a single Sn adatom on Zn(0001)
functional: r²SCAN+rVV10
distance to the nearest Zn atom (at the easiest hop's saddle): 2.65 Å
height above the clean surface's outermost atom (at the easiest hop's saddle): 2.10 Å
Bader charge (at the easiest hop's saddle): 0.08 e
magnitude of its Hirshfeld spin moment (at the easiest hop's saddle): 0.00 μB